When HgZnS2 in P-4m2 is calculated with r2SCAN + SOC (remark: The undoped crystal's own electrons and holes change the coefficient by 10 μV/K or more up to 10¹⁸ per cm³ at 900 K, and the second set's often at heavier doping and lower temperature too. Those values hang on the gap, and on giving electrons and holes the same relaxation time. r2SCAN usually makes a gap too narrow. HSE06 gives these bands a gap of 1.54 eV), the intrinsic carrier concentration n_i at T = 600 K is 3e+15 cm^-3 and the intrinsic carrier concentration n_i at T = 900 K is 1.1e+17 cm^-3.
We ran HSE06 + SOC on In2AsP in P-4m2 and found that its intrinsic carrier concentration n_i at T = 600 K is 2.6e+15 cm^-3 and its intrinsic carrier concentration n_i at T = 900 K is 7.6e+16 cm^-3.
When BaCa2Bi2 in P-3m1 is calculated with r2SCAN + SOC (remark: The undoped crystal's own electrons and holes change the coefficient by 10 μV/K or more up to 10¹⁸ per cm³ at 900 K, and the second set's often at heavier doping and lower temperature too. Those values hang on the gap, and on giving electrons and holes the same relaxation time. r2SCAN usually makes a gap too narrow. HSE06 gives these bands a gap of 1.18 eV), the intrinsic carrier concentration n_i at T = 600 K is 3.9e+15 cm^-3 and the intrinsic carrier concentration n_i at T = 900 K is 2.8e+17 cm^-3.
When Sb8Se3S9 in P-1 is calculated with r2SCAN + SOC (remark: The undoped crystal's own electrons and holes change the coefficient by 10 μV/K or more up to 10¹⁸ per cm³ at 900 K, and the second set's often at heavier doping and lower temperature too. Those values hang on the gap, and on giving electrons and holes the same relaxation time. r2SCAN usually makes a gap too narrow. In the DFT code and without spin-orbit coupling, HSE06 gives these bands a gap of 1.68 eV), the intrinsic carrier concentration n_i at T = 600 K is 6.7e+14 cm^-3 and the intrinsic carrier concentration n_i at T = 900 K is 8.5e+16 cm^-3.